An N atom (in C2H7Cl2HfN2; bonded to H, N and Hf) of the adsorbed product of the step O-HfCl3* + Me2NNH2 → O-HfCl2(NHNMe2)* + HCl (earlier: HfCl4 binds at O-H and loses Cl as HCl) on α-cristobalite SiO<sub>2</sub>(101) surface with 4.9 single silanol groups per nm² (coverage 0.61 per nm²) was studied in HSE06 ΔSCF on r²SCAN+rVV10 geometries (remark: its lab check passed, but had no case like this; the product may have lower forms), where its core-level N 1s binding energy (from the vacuum level of the adsorbate-free surface, calibrated to one measured line) equals 404.12 eV.

Within PBEsol ΔSCF on r²SCAN+rVV10 geometries, an N atom (in C12H31MoN4, which has no bond to the surface; bonded to C and Mo; one of 2 alike) of reacted Mo(NtBu)2(NMe2)2 (turned into C12H31MoN4 (with H from the slab, with no bond to the surface)) on Ru(0001), with a full layer of H in fcc hollows (coverage 0.63 per nm²) (remark: its lab check passed, but had no case like this; other products may be lower; a charge-transfer final state, so the main line may lie higher) is found to have a core-level N 1s binding energy (from the Fermi level, calibrated to one measured line) of 397.82 eV.

Within PBEsol ΔSCF on r²SCAN+rVV10 geometries, an N atom (in C6H18N3Zr; bonded to 2 C and Zr; accepting an H bond from O; one of 3 alike) of the adsorbed product of the step O-H* + Zr(NMe2)4 → O-Zr(NMe2)3* + HNMe2 on a-Ta<sub>2</sub>O<sub>5</sub> (4.7 OH/nm²) (coverage 0.79 per nm²) (remark: its lab check passed, but had no case like this; one small patch, and a learned potential made the glass; the surface is metastable, as it has a lower form; the product may have lower forms) is found to have a core-level N 1s binding energy (from the vacuum level of the adsorbate-free surface, calibrated to one measured line) of 402.72 eV.

A surface N atom (bonded to 5 Ti, and to Si of the adsorbate; 0.2 Å above the adsorbate-free surface's top heavy atom) beside the adsorbed product of the step Si2H6 → SiH3* + SiH3* on pristine TiN (100) facet (coverage 0.86 per nm²) was studied in RPBE ΔSCF on r²SCAN+rVV10 geometries (remark: its lab check passed, but had no case like this; the product may have lower forms), where its core-level N 1s binding energy (from the Fermi level, calibrated to one measured line) equals 397.72 eV and its core-level N 1s binding-energy shift (relative to the substrate's own line) equals 0.50 eV.

Within HSE06 ΔSCF on r²SCAN+rVV10 geometries, an N atom (bonded to 2 C and Si, and to In of the surface) of intact adsorbed SiMe3(NMe2) on C-type (bixbyite) In<sub>2</sub>O<sub>3</sub>(111) without adsorbates (coverage 0.56 per nm²) (remark: its lab check passed, but had no case like this) is found to have a core-level N 1s binding energy (from the vacuum level of the adsorbate-free surface, calibrated to one measured line) of 404.72 eV.

An N atom (bonded to H and 2 C, and to Rh of the surface) of intact adsorbed HNEt2 on clean Rh(111) (coverage 1.01 per nm²) was studied in PBEsol ΔSCF on r²SCAN+rVV10 geometries (remark: its lab check passed, but had no case like this), where its core-level N 1s binding energy (from the Fermi level, calibrated to one measured line) equals 399.65 eV.

Within PBEsol ΔSCF on r²SCAN+rVV10 geometries, an N atom (bonded to N, and to Hf of the surface) of intact adsorbed N2 on fluorine-terminated m-HfO<sub>2</sub>(001) with a bridging F density of 7.6 nm⁻² (coverage 0.95 per nm²) (remark: its lab check passed, but had no case like this; one of several forms of this termination; the surface is metastable, as it has a lower form; less sure, as electrons probably drifted into a level that the hole pulls down) is found to have a core-level N 1s binding energy (from the vacuum level of the adsorbate-free surface, calibrated to one measured line) of 408.49 eV.

Within PBEsol ΔSCF on r²SCAN+rVV10 geometries, an N atom (bonded to 2 C and Si, and to Al of the surface) of intact adsorbed SiMe3(NMe2) on AlN(0001) with 75% F coverage relative to the top-layer Al sites (coverage 1.00 per nm²) (remark: its lab check passed, but had no case like this; the slab has an unscreened polarization field; the slab's own field lowers the top's lines by roughly 0.55 eV against the substrate's; a bond of the surface opens) is found to have a core-level N 1s binding energy (from the vacuum level of the adsorbate-free surface, calibrated to one measured line) of 405.68 eV and a core-level N 1s binding-energy shift (relative to the substrate's own line) of 2.21 eV.